{"compound": "elementary step MoO2(NH2)Br* → MoO2(HBr)(NH)* on β-Mo2N(001) with Mo/N termination", "method": "RPBE//rev-vdW-DF2", "remark": "this method puts whole depositions too far uphill", "reaction energy with each species adsorbed separately [eV]": 2.47}
{"compound": "reaction Co(acac)3* → Co(acac)2* + acac* on Al/Co-terminated CoAl(110)", "system": "acac: acetylacetonate", "method": "r²SCAN+rVV10//rev-vdW-DF2", "remark": "this method puts whole depositions too far uphill; the slab's lower magnetic state isn't used", "reaction energy with each species adsorbed separately [eV]": -1.53}
{"compound": "Co(CO)3(NO)* → Co(CO)3* + NO* on O-precovered, Si-terminated CoSi2(111) (2.7 O/nm²)", "system": "1.12 nm² cell", "method": "rev-vdW-DF2", "remark": "this method puts whole depositions too far uphill; the surface itself rearranges", "reaction energy with each species adsorbed separately [eV]": -1.99}
{"compound": "ligand-dissociation step Mo(cyclo[C(CHCH3)CHCHCHCHCH])* ⟶ Mo* + cyclo[C(CHCH3)CHCHCHCHCH]* at the Mo(110) surface", "method": "rev-vdW-DF2", "remark": "this method puts whole depositions too far uphill", "reaction energy with each species adsorbed separately [eV]": -0.16}